r²SCAN on HSE06 geometries gives a La_Hf center in polar orthorhombic hafnium oxide (Pca2_1, no. 29) (charge +2, spin 3/2, about C1 symmetry, nucleus: O with 3 Hf at 2.14 to 2.27 Å and 1 O at 2.29 Å, with the most spin) (remark: a lower, rearranged state exists; the ground state is unsure; the defect's images may have set the spin's place; the electron may be partly the host's own) a ¹⁷O CQ of -7.72 MHz and a ∫(ρ↑ − ρ↓) dV over the atom's Voronoi cell of 0.547 electrons.